Simulation summary

AsLa4Te3 (space group R-3m), (10-10)-oriented surface, t_film = 6.4 Å | SG4 (remark: doubtful: it includes the strain energy of another functional's geometry) | surface energy 1.0 J/m²
AlAs2Ga2P (space group Imm2), (010)-oriented surface, t_film = 17.8 Å | HSE | mean distance to the nearest neighbour 2.393 Å | distance between the film's outermost nuclei 16.29 Å | shortest distance between two atoms 2.336 Å